Computed values

hexagonal Ba4 I6 O1 (space group No. 186) was studied in GLLB-SC, where its calculated difference between the direct and fundamental band gaps (GLLB-SC) equals 0.02 eV.